Calculated properties

LAK gives a (010) slab of Ca$_2$PF in No. 59 (t$_{film}$ = 8.5 Å) an E$_{vac}$ − E$_{CBM}$ of 1.9 eV.
optB86b-vdW gives a sheet of Mo$_2$Nb$_2$O$_{11}$ in No. 166 (1 monolayer) an E$_{vac}$ − E$_{CBM}$ of 6.5 eV.
PBEsol gives a (010) slab of thallium(III) fluoride (TlF$_3$) in No. 62 (t$_{film}$ = 7.1 Å) an E$_{vac}$ − E$_{CBM}$ of 7.5 eV.
HISS predicts that the (10-11) surface of geikielite (MgTiO3) in R-3 (8.3 Å film) has an E$_{vac}$ − E$_{CBM}$ of 2.0 eV.